1. Ni2Al3 [P-3m1, #164], vacancy-mediated potassium diffusion, on the Ni sublattice, in a pair with one Ni vacancy: r²SCAN (remark: in the lowest pair an atom of Al has filled the Ni vacancy and left its own site empty) magnetic moment of K (in the lowest state) 0 μB, relaxation volume (in the lowest state) 17.8 Å³, shortest K-Al distance (in the lowest state) 2.86 Å, shortest K-Ni distance (in the lowest state) 3.15 Å